First-principles data

When Al on Ga's site next to Li on Zn's site in InGaZnO4 (P2/m) (with its cations ordered, net spin 2 μB at charge +1 and 1 μB at charge 0) is calculated with HISS (remark: the pair isn't bound at some charges; such values missed their lab check), the relaxation energy in charge state +1, from the equilibrium geometry of charge state 0 is 1.12 eV, the electron–phonon coupling strength (Huang–Rhys factor) in charge state +1, from the geometry of charge state 0 is 32, the effective phonon energy ħΩ in charge state +1, along the +1/0 configuration coordinate is 31 meV, the relaxation energy in charge state 0, from the equilibrium geometry of charge state +1 is 1.42 eV, the electron–phonon coupling strength (Huang–Rhys factor) in charge state 0, from the geometry of charge state +1 is 37 and the effective phonon energy ħΩ in charge state 0, along the +1/0 configuration coordinate is 34 meV.
We ran DFT-r2SCAN on a carbon-on-oxygen substitution neighboring interstitial lithium in α-quartz SiO₂ (overall spin moment 1 μB when the defect charge is 0, 0 μB when it is -1) (remark: such values missed their lab check) and found that its relaxation energy in charge state 0, from the equilibrium geometry of charge state -1 is 1.16 eV, its electron–phonon coupling strength (Huang–Rhys factor) in charge state 0, from the geometry of charge state -1 is 22, its effective phonon energy ħΩ in charge state 0, along the 0/-1 configuration coordinate is 43 meV, its relaxation energy in charge state -1, from the equilibrium geometry of charge state 0 is 1.20 eV, its electron–phonon coupling strength (Huang–Rhys factor) in charge state -1, from the geometry of charge state 0 is 21 and its effective phonon energy ħΩ in charge state -1, along the 0/-1 configuration coordinate is 47 meV.
When a nitrogen-on-oxygen substitution in rutile SnO₂ (P4₂/mnm, #136) (total spin moment of 1 μB in the +4 charge state and 2 μB in the +3 charge state, with a metastable structure in the +4 charge state) is calculated with HISS (remark: it has rearranged away from the named sites; the same atoms are lower as another defect; one charge is never the lowest (negative U); an unsure charge correction; from an extrapolated curve; such values missed their lab check), the relaxation energy in charge state +4, from the equilibrium geometry of charge state +3 is 2.85 eV and the relaxation energy in charge state +3, from the equilibrium geometry of charge state +4 is 5.00 eV.
When a fluorine-on-oxygen substitution neighboring an indium monovacancy in bixbyite In₂O₃ (Ia3̄, #206) (6-fold O-coordinated In site, mean distance 2.19 Å, total magnetic moment 1 μB for q = -1 and 0 μB for q = -2) is calculated with HISS (remark: one charge is never the lowest (negative U); such values missed their lab check), the relaxation energy in charge state -1, from the equilibrium geometry of charge state -2 is 1.28 eV, the electron–phonon coupling strength (Huang–Rhys factor) in charge state -1, from the geometry of charge state -2 is 43, the effective phonon energy ħΩ in charge state -1, along the -1/-2 configuration coordinate is 27 meV, the relaxation energy in charge state -2, from the equilibrium geometry of charge state -1 is 1.36 eV, the electron–phonon coupling strength (Huang–Rhys factor) in charge state -2, from the geometry of charge state -1 is 41 and the effective phonon energy ħΩ in charge state -2, along the -1/-2 configuration coordinate is 30 meV.
When a phosphorus-on-silicon substitution neighboring a nitrogen monovacancy in beta-Si₃N₄ (3-fold Si-coordinated N site, mean distance 1.74 Å, total magnetic moment 0 μB for q = -2 and 1 μB for q = -3) is calculated with DFT-r2SCAN (remark: it has rearranged away from the named sites; such values missed their lab check), the relaxation energy in charge state -2, from the equilibrium geometry of charge state -3 is 1.03 eV, the electron–phonon coupling strength (Huang–Rhys factor) in charge state -2, from the geometry of charge state -3 is 21, the effective phonon energy ħΩ in charge state -2, along the -2/-3 configuration coordinate is 42 meV, the relaxation energy in charge state -3, from the equilibrium geometry of charge state -2 is 1.55 eV, the electron–phonon coupling strength (Huang–Rhys factor) in charge state -3, from the geometry of charge state -2 is 57 and the effective phonon energy ħΩ in charge state -3, along the -2/-3 configuration coordinate is 24 meV.
We ran DD-r2SCAN on a selenium-on-oxygen substitution in wurtzite ZnO (P6₃mc, #186) (overall spin moment 0 μB when the defect charge is +2, 1 μB when it is +1) (remark: from an extrapolated curve; such values missed their lab check) and found that its relaxation energy in charge state +2, from the equilibrium geometry of charge state +1 is 1.43 eV and its relaxation energy in charge state +1, from the equilibrium geometry of charge state +2 is 2.60 eV.
We ran DD-r2SCAN on a palladium-on-gallium substitution in cubic GaAs (overall spin moment 2 μB when the defect charge is -1, 1 μB when it is -2) (remark: the spin is unsure; such values missed their lab check) and found that its relaxation energy in charge state -1, from the equilibrium geometry of charge state -2 is 0.15 eV, its electron–phonon coupling strength (Huang–Rhys factor) in charge state -1, from the geometry of charge state -2 is 12, its effective phonon energy ħΩ in charge state -1, along the -1/-2 configuration coordinate is 12 meV, its relaxation energy in charge state -2, from the equilibrium geometry of charge state -1 is 0.14 eV, its electron–phonon coupling strength (Huang–Rhys factor) in charge state -2, from the geometry of charge state -1 is 11 and its effective phonon energy ħΩ in charge state -2, along the -1/-2 configuration coordinate is 11 meV.
We ran HISS on a beryllium-on-gallium substitution neighboring a zinc-on-gallium substitution in wurtzite GaN (P6₃mc, #186) (overall spin moment 1 μB when the defect charge is -1, 0 μB when it is -2) (remark: the pair isn't bound at some charges; such values missed their lab check) and found that its relaxation energy in charge state -1, from the equilibrium geometry of charge state -2 is 0.75 eV, its electron–phonon coupling strength (Huang–Rhys factor) in charge state -1, from the geometry of charge state -2 is 23, its effective phonon energy ħΩ in charge state -1, along the -1/-2 configuration coordinate is 28 meV, its relaxation energy in charge state -2, from the equilibrium geometry of charge state -1 is 1.06 eV, its electron–phonon coupling strength (Huang–Rhys factor) in charge state -2, from the geometry of charge state -1 is 24 and its effective phonon energy ħΩ in charge state -2, along the -1/-2 configuration coordinate is 40 meV.
When an iridium-on-titanium substitution in tetragonal SrTiO₃ (I4/mcm, #140) (overall spin moment 2 μB when the defect charge is +1, 1 μB when it is 0) is calculated with HISS (remark: depends on the cell's size; may include a distortion of the host itself; such values missed their lab check), the relaxation energy in charge state +1, from the equilibrium geometry of charge state 0 is 0.97 eV, the electron–phonon coupling strength (Huang–Rhys factor) in charge state +1, from the geometry of charge state 0 is 18, the effective phonon energy ħΩ in charge state +1, along the +1/0 configuration coordinate is 45 meV, the relaxation energy in charge state 0, from the equilibrium geometry of charge state +1 is 0.99 eV, the electron–phonon coupling strength (Huang–Rhys factor) in charge state 0, from the geometry of charge state +1 is 18 and the effective phonon energy ħΩ in charge state 0, along the +1/0 configuration coordinate is 46 meV.
When a vacancy of Ge next to a vacancy of Ge in diamond-cubic Ge (Fd-3m) (net spin 1 μB at charge -1 and 2 μB at charge -2) is calculated with DD-r2SCAN (remark: the spin is unsure; a lower electronic state was found; less sure for a partly filled level; depends on the cell's size; such values missed their lab check), the relaxation energy in charge state -1, from the equilibrium geometry of charge state -2 is 0.02 eV, the electron–phonon coupling strength (Huang–Rhys factor) in charge state -1, from the geometry of charge state -2 is 1.5, the effective phonon energy ħΩ in charge state -1, along the -1/-2 configuration coordinate is 10 meV, the relaxation energy in charge state -2, from the equilibrium geometry of charge state -1 is 0.02 eV, the electron–phonon coupling strength (Huang–Rhys factor) in charge state -2, from the geometry of charge state -1 is 1.7 and the effective phonon energy ħΩ in charge state -2, along the -1/-2 configuration coordinate is 11 meV.
We ran DFT-r2SCAN on interstitial iron in sapphire (Al₂O₃) (overall spin moment 3 μB when the defect charge is +1, 2 μB when it is 0) (remark: such values missed their lab check) and found that its relaxation energy in charge state +1, from the equilibrium geometry of charge state 0 is 1.22 eV, its electron–phonon coupling strength (Huang–Rhys factor) in charge state +1, from the geometry of charge state 0 is 15, its effective phonon energy ħΩ in charge state +1, along the +1/0 configuration coordinate is 75 meV, its relaxation energy in charge state 0, from the equilibrium geometry of charge state +1 is 1.18 eV, its electron–phonon coupling strength (Huang–Rhys factor) in charge state 0, from the geometry of charge state +1 is 14 and its effective phonon energy ħΩ in charge state 0, along the +1/0 configuration coordinate is 74 meV.
When a bismuth-on-silicon substitution in N2 O1 Si2 (Cmc2₁, #36) (overall spin moment 0 μB when the defect charge is -1, 1 μB when it is -2) is calculated with HISS (remark: it has rearranged away from the named sites; one charge is never the lowest (negative U); such values missed their lab check), the relaxation energy in charge state -1, from the equilibrium geometry of charge state -2 is 1.37 eV, the electron–phonon coupling strength (Huang–Rhys factor) in charge state -1, from the geometry of charge state -2 is 62, the effective phonon energy ħΩ in charge state -1, along the -1/-2 configuration coordinate is 19 meV, the relaxation energy in charge state -2, from the equilibrium geometry of charge state -1 is 1.36 eV, the electron–phonon coupling strength (Huang–Rhys factor) in charge state -2, from the geometry of charge state -1 is 81 and the effective phonon energy ħΩ in charge state -2, along the -1/-2 configuration coordinate is 14 meV.